First-principles data

According to DFT-LDA, HfSeHBr (space group R3m) (remark: without LO-TO splitting) has a highest optical phonon frequency at Γ of 1301 cm^-1.
At the HSE level, BaCu2Ga5 (space group Immm) shows an E_f of -0.30 eV atom⁻¹.
According to r²SCAN, Co4LiIn3 (space group P4/mmm) has an E_f of 0.23 eV atom⁻¹.
At the rVV10 level, CO2 (space group C2/c) (at 3 gigapascals) shows an effective mass of electrons of 0.68 m₀.
According to AM05, PtCoO2 delafossite ([0001] axis strained uniaxially by +3%) has a V/N of 10.2 Å3/atom.
At the GGA-PBEsol level, Ba3Fe2CuO8 (space group Pmmm) (at the lattice parameters of Sr3Fe2CuO8) shows a net magnetization of 0.52 μB/atom.
At the DFT-LDA level, Mg2HgZnTe4 (space group Cm) shows an effective mass of electrons of 0.09 m₀.
At the rev-vdW-DF2 level, HfZr3Si2Ge2 (space group Pm) shows a V/N of 18.3 Å3/atom.
According to r²SCAN, Cd2SnO4 (space group Pbam) has an elastic Debye temperature θD of 377.7 K.
According to r²SCAN, CoNi2Sn8 (space group P-1) has a lattice parameter a of 5.244 angstrom, a unit-cell edge length b of 6.612 angstrom, a unit-cell edge length c of 7.470 angstrom, a density of 7.820 g/cc and an average nearest-neighbor distance of 2.552 angstrom.
At the HISS level, Ga2Al2NAs3 (space group P3m1) shows a calculated E_gap of 0.27 eV.
At the GGA-PBEsol level, coesite (SiO2) ((100) in-plane biaxial strain of -1%) shows a calculated E_gap of 5.63 eV. When unstrained SiO2 (amorphous, fused silica) is measured, the band gap is 9.0 eV (298 K).